Calculated properties

formula & symmetry & case & theory & remark & result \\
\hline
clean, distorted cubic TaN(100) surface & - & intact adsorbed H2O2, coverage 0.65 × 10¹⁴ cm⁻² & r2SCAN on r2SCAN+rVV10 geometries & the thin slab distorts; the surface is metastable, as it has a lower form; at best metastable, as a reacted form is lower & surface work function in the presence of the adsorbate 3.37 eV \\
bare (111) face of platinum & - & reaction [C5H14NSi]* + HfCl4 → Cl* + [C5H14NSi]HfCl3* at a full inhibitor layer of (dimethylamino)trimethylsilane (bound by SiMe3(NMe2) → SiC5H14N* + ½ H2; 1.8 per nm²), supercell area of 1.67 nm² & r2SCAN+rVV10 & - & Hf–N distance between the reacting atoms in the transition state 2.37 Å; Hf–Cl distance between the reacting atoms in the transition state 3.60 Å; Cl–Pt distance between the reacting atoms in the transition state 2.34 Å \\
β-carborundum & - & Ni-on-Si substitution ($\mathrm{Ni_{Si}}$), defect charge +2, conc. 1E20 cm-3, temp. 300 K, relaxation-time approx., w/o free-carrier scattering & r2SCAN + T-matrix and Boltzmann transport & this method missed its lab check on dopants that give free carriers; the defect's scattering is probably a little low; may not be converged in the phonon mesh & ν at 50% cumulative κ$_{L}$ 2.6 THz; phonon mean free path Λ corresponding to a normalized cumulative thermal conductivity of 50% 1900 nm \\
the gas-phase oxidative addition Ir(MeCp) + H2O → IrH(MeCp)(OH) & - & - & ωB97X-D3(BJ) & - & Hirshfeld charge on Ir in the product 0.15 e \\
isolated neutral He–Si diatomic system & - & lowest-lying state found, taken as positive with the positive pole at Si & scalar-relativistic r2SCAN & - & electric dipole moment at an internuclear distance of 0.6 Å -1.48 D; electric dipole moment at an internuclear distance of 0.7 Å -1.66 D; electric dipole moment at an internuclear distance of 0.8 Å -1.79 D; electric dipole moment at an internuclear distance of 0.9 Å -1.88 D; electric dipole moment at an internuclear distance of 1 Å -1.91 D; electric dipole moment at an internuclear distance of 1.1 Å -1.89 D \\
gaseous Mo(O)EtCl & - & name: chloro(ethyl)oxomolybdenum & binary-encounter-Bethe (BEB) theory on Hartree-Fock orbitals with an ωB97M-V threshold & not checked against measurements; Hartree-Fock's electronic state may differ from DFT's; a ground state's spin is unsure & total electron ionization (EI) cross-section maximum 14.4 Å²; peak position of the electron-impact ionization cross section 77 eV \\
c-boron nitride & - & Ni interstitial ($\mathrm{Ni_{i}}$), +2 charge state with 2 unpaired e⁻ & PBEsol & rough, as a distortion around the defect is nearly unstable & force constant k of the Ni–B stretch (4 nearest B atoms) 20.0 eV/Å²; force constant k of the Ni–N stretch (6 nearest N atoms) 13.2 eV/Å² \\
L10 CdPd & - & - & r2SCAN + Boltzmann transport & this method missed its lab check & electrical resistivity due to phonon scattering at 295 K, current along a 4.31 μΩ cm; electron-phonon resistivity at 295 K along [001] 2.21 μΩ cm; direction-averaged phonon-limited resistivity at 295 K 3.27 μΩ cm \\
the gas-phase dissociative electron attachment e⁻ + SbFCl → SbF⁻ + Cl & - & - & B2GP-PLYP-D3(BJ)//ωB97X-D3(BJ) & not checked against measurements & thermochemical reaction threshold ΔE(0 K) 2.06 eV \\
SiI2N(C(CH3)(NCH3))(CH3) adsorbed on Ni-terminated δ-Ni2Si(100) (axes b < a < c) & - & - & RPBE//rev-vdW-DF2 & the same calculation in rev-vdW-DF2 missed its lab check; some starts fell apart, so it may be short-lived & ΔE$_{f}$ (references: CH$_{4}$(g), NH$_{3}$(g), SiH$_{4}$(g), HI(g), H$_{2}$(g)) 2.86 eV \\
amorphous In-Ga-O with In:Ga = 3:1 & - & metal with a share of the trapped electrons at an O vacancy holding one H (charge -1; with two electrons trapped on metals) & r2SCAN ΔSCF & not checked against measurements; a learned potential made the glass; without the cell's charged background, about 0.2 eV higher per unit of positive charge; most sites may ionize in a larger cell; most sites are probably less stable than at charge +1 & Ga 2p binding energy minus its mean value in the defect-free film (averaged over 6 Ga sites) -0.44 eV; min. ΔBE(Ga 2p) (6 Ga sites, vs. mean Ga BE of the defect-free film) -0.73 eV; XPS binding-energy shift of Ga 2p from the gallium average in the defect-free film (highest value among 6 sites where the probed atom is Ga) -0.09 eV \\
bare anatase TiO2(101) & - & ordered monolayer of the thiol C8H18S (R-SH → RS* + H*, R = octyl, H* on a surface anion), 2.58 molecules per nm², 1 per cell & BEEF-vdW on rev-vdW-DF2 geometries & not checked against measurements; protons moved, so the layer isn't quite the equation's product & grafting energy per molecule from the vapour onto the ungrafted surface (favourable when negative) -1.08 eV \\
anti-aligned SnS$_{2}$ bilayer in the AbC AcB registry & - & 8 GPa out-of-plane compression, bottom-to-top site notation, anions capitalized & LDA & not checked against measurements & perpendicular distance between facing atomic planes of neighbouring layers 2.221 Å; electrostatic potential step Δφ across the slab (vacuum above minus below) 112.3 mV; interlayer C-mode frequency (rigid-layer approximation) 45.6 cm-1; rigid-layer LBM frequency 74.3 cm-1; interlayer electrostatic potential difference (top minus bottom, averaged over each layer's atoms) 112.1 mV \\
GaLuPd & Pnma & r²SCAN geometry, b < a < c setting & HSE06 + Boltzmann transport with a constant mean free path & the same calculation in r2SCAN missed its lab check; a component's sign depends on the scattering that is assumed; may not be converged; so anisotropic that a polycrystal's value can lie far from the mean & ordinary low-field Hall coefficient R$_{H}$ for B ∥ a at 295 K (negative for electrons) 1.44 ×10⁻¹⁰ m³/C; normal Hall coefficient at 295 K (low field along b, negative for n-type conduction) 0.067 ×10⁻¹⁰ m³/C; weak-field ordinary Hall constant at 295 K for a c-axis field (positive if hole-like) -0.334 ×10⁻¹⁰ m³/C; orientation-averaged normal Hall coefficient at 295 K (low field, negative for n-type conduction) 0.392 ×10⁻¹⁰ m³/C \\
amorphous SiO2 with 4.1 OH per nm² & - & reaction O-H* + Hf(NMe2)4 → O-Hf(NMe2)3* + HNMe2 (Hf(NMe2)4 = tetrakis(dimethylamido)hafnium) at a full inhibitor layer of dichlorodimethylsilane (bound by SiMe2Cl2 + H* → SiC2H6Cl* + HCl; 2.8 per nm²), less one molecule per cell,, 1.45 nm² cell, gas at 10 Pa & transition-state theory on ωB97M-V//r2SCAN+rVV10 & not checked against measurements; from a constrained structure, not a true saddle; one patch of a glass that a learned potential made; the slab has a lower form; with estimated vibrations & log10(net TOF / s⁻¹) at 150 °C, without competing reactions 3.4; log10(net TOF / s⁻¹) at 250 °C, without competing reactions 1.8; log10(net TOF / s⁻¹) at 350 °C, without competing reactions 0.7 \\
diamond cubic elemental silicon & Fd-3m & C–Cl defect pair ($\mathrm{C_{Si}}$–$\mathrm{Cl_{i}}$), most stable geometry for each charge state & HSE06 & - & relaxation volume (charge state +1, electron reservoir at the VBM) -4.5 Å³; relaxation volume ΔV$_{rel}$ of the +1 charge state, Fermi energy at the conduction band edge -7.4 Å³; lowest (most negative or least positive) strain derivative of the formation energy among defect orientations, (001) biaxial tension, charge state +1, Fermi level at the valence band maximum 17 meV/%; largest (most positive) strain derivative of the formation energy among defect orientations, (001) biaxial tension, charge state +1, Fermi level at the valence band maximum 47 meV/%; strain derivative of the defect formation energy for uniaxial stress along [110] (tensile strain positive), charge state +1, E$_{F}$ at the VBM, minimum over defect orientations -71 meV/%; formation energy change per unit tensile strain under [110] uniaxial stress, highest value over orientations, q = +1, E$_{F}$ at the valence band maximum 100 meV/% \\
F-terminated amorphous Al$_{2}$O$_{3}$ (7.2 F nm⁻²) & - & Cl atom (bonded to Ti, and to Al of the surface; Cl-Ti 2.66 Å, Cl-surface Al 2.30 Å) of intact adsorbed TiCl4, coverage 0.90 × 10¹⁴ cm⁻² & HSE06 ΔSCF on r2SCAN+rVV10 geometries & its lab check passed, but had no case like this; one small patch, and a learned potential made the glass; the surface is metastable, as it has a lower form; partly dissociated, with a bond stretched by over 18%; a bond of the surface opens & Cl 2p3/2 BE (vs. E$_{vac}$ of the adsorbate-free surface, one-point calibration to experiment) 206.09 eV \\
Rh substituting for Ta in amorphous Cu$_{50}$Ta$_{50}$ & - & sample mean, one value per site & PBEsol on r2SCAN geometries & not checked against measurements; a learned potential made the glass; only 2 sites gave a value & substitutional defect formation energy (bulk Rh and bulk Ta reservoirs) -0.77 eV \\
freestanding (101)-oriented HfO$_{2}$ thin film 8 cation layers thick, cut from the ferroelectric orthorhombic Pca2_1 phase & - & polarization along c, 1 F⁻ adsorbed on the positive surface and 1 H⁺ on the negative surface per 36 Å² cell & HSE06 on r2SCAN+rVV10 geometries & not checked against measurements; sensitive to the arrangement of H; the k-mesh can miss a band edge & electron affinity from the bulk CBM at the positive polar surface 1.74 eV; electron affinity (EA) based on the bulk conduction band edge, on the face with negative polarisation charge 0.74 eV \\
amorphous indium gallium zinc oxide with an atomic ratio of In:Ga:Zn = 1:2:1 & - & Ga atom (bonded to 5 O at 1.88 to 2.12 Å), quenched, defect-free, sample ID 1 & HSE06 on r2SCAN geometries & such values missed their lab check; a learned potential made the glass & ⁷¹Ga quadrupole coupling constant (C_Q) 13.0 MHz \\
low-density a-InGaZnO$_{4}$ (ρ = 5.53 g/cm³) & - & O atom (bonded to 1 In, 1 Ga and 1 Zn; 3.36 Å from the defect) at interstitial H (charge -1; as a hydroxyl; nearest metals Zn at 2.6 Å, In at 2.8 Å, Ga at 2.9 Å, Ga at 2.9 Å and In at 3.1 Å) & LAK on r2SCAN geometries & such values missed their lab check; a learned potential made the glass; it may ionize in a larger cell; metals trap two of the electrons, and in HSE06 such forms are almost never as stable as charge +1 & nuclear quadrupole coupling constant C_Q of ¹⁷O 5.37 MHz \\
MeCHO adsorbed on amorphous Si3N4 with 4.3 NH2 and 4.3 NH per nm² & - & coverage 0.86 per nm², intact & r2SCAN+rVV10 & not checked against measurements; one small patch, and a learned potential made the glass; the surface is metastable, as it has a lower form; at best metastable, as a reacted form is lower in r2SCAN+rVV10 & ΔE$_{ads}$ (negative means binding) -0.77 eV \\
amorphous Ga-Zn-O with Ga:Zn = 1:5 & - & O atom (bonded to 2 Ga and 1 Zn; 3.46 Å from the defect) at interstitial H (charge +1; as a hydroxyl; nearest metals Zn at 2.4 Å, Zn at 2.6 Å, Zn at 2.6 Å, Zn at 3.0 Å and Ga at 3.0 Å) & r2SCAN & not checked against measurements; a learned potential made the glass; without the cell's charged background, about 0.2 eV higher per unit of positive charge; with the core hole its sign may differ & O 1s binding energy shift without final-state effects, relative to the O average in the defect-free film 0.29 eV; defect-induced initial-state shift in the O 1s binding energy of the same atom 0.07 eV \\
wurtzite gallium(III) nitride & - & Na-on-Ga substitution ($\mathrm{Na_{Ga}}$), charge -1, spin 1/2, about Cs symmetry, nucleus: N with 4 Ga at 1.94 to 1.96 Å, 2.93 Å from the atom with the most spin, mean of 2 alike & r2SCAN on HSE06 geometries & in a test radical the isotropic part was over 25% off the all-electron value & isotropic hyperfine parameter A$_{iso}$ of ¹⁴N 5.06 MHz; nitrogen-14 anisotropic hyperfine parameter (A∥ − a)/2 2.92 MHz \\